DFT results

| Compound | Space group | Method | Result |
|---|---|---|---|
| Al7InSb7As | Cm | DFT-PBEsol | mean distance from In to its 4 nearest neighbours 2.765 Å; mean distance from Al to its 4 nearest neighbours 2.650 Å |
| monoclinic YInGaAlN4 | Cm, no. 8 | DFT-PBEsol | mean distance from In to its 4 nearest neighbours 2.137 Å; mean distance from Y to its 4 nearest neighbours 2.182 Å |
| Cd2In3GaS8 | C2 | DFT-r2SCAN | mean distance from In to its 4 nearest neighbours 2.493 Å; mean distance from Ga to its 4 nearest neighbours 2.314 Å |
| monoclinic In2Ga3AlSb6 | Pm, no. 6 | DFT (LDA) | mean distance from In to its 4 nearest neighbours 2.768 Å; mean distance from Ga to its 4 nearest neighbours 2.645 Å |
| monoclinic YInScAlN4 | Cm, no. 8 | DFT-PBE | mean distance from In to its 4 nearest neighbours 2.178 Å; mean distance from Y to its 4 nearest neighbours 2.216 Å |
| In3AlN4 | Pm | DFT-PBEsol | mean distance from In to its 4 nearest neighbours 2.148 Å |
| Ga6AlInP6As2 | P1 | DFT-PBEsol | mean distance from In to its 4 nearest neighbours 2.511 Å |
| monoclinic ordered Al0.875In0.125P0.375As0.25Sb0.375 | Pm, no. 6 | DFT-r2SCAN | mean distance from In to its 4 nearest neighbours 2.637 Å; mean distance from Al to its 4 nearest neighbours 2.517 Å |
| monoclinic ordered Al0.25In0.75P0.5As0.5 | Pm, no. 6 | DFT-PBE | mean distance from In to its 4 nearest neighbours 2.614 Å; mean distance from Al to its 4 nearest neighbours 2.482 Å |
| monoclinic AlIn2Ga3P6 | Cm, no. 8 | DFT-r2SCAN | mean distance from In to its 4 nearest neighbours 2.593 Å; mean distance from Al to its 4 nearest neighbours 2.434 Å |
| monoclinic ordered In0.5Ga0.5AlO3 | Pm, no. 6 | DFT-PBEsol | mean distance from In to its 4 nearest neighbours 2.050 Å |
| monoclinic YInGa4Al2N8 | Cm, no. 8 | DFT-PBE | mean distance from In to its 4 nearest neighbours 2.156 Å; mean distance from Y to its 4 nearest neighbours 2.209 Å |
| Al2InGaP3As | Cm | DFT-PBE | mean distance from In to its 4 nearest neighbours 2.560 Å; mean distance from Al to its 4 nearest neighbours 2.423 Å |
| monoclinic In2Al3B3N8 | Pm, no. 6 | DFT-PBEsol | mean distance from In to its 4 nearest neighbours 2.102 Å |
| monoclinic ordered In0.4Ga0.2Al0.4Sb | Cm, no. 8 | DFT-PBE | mean distance from In to its 4 nearest neighbours 2.852 Å; mean distance from Ga to its 4 nearest neighbours 2.710 Å |
| monoclinic In2AlAsSb2 | Cm, no. 8 | DFT-PBE | mean distance from In to its 4 nearest neighbours 2.782 Å |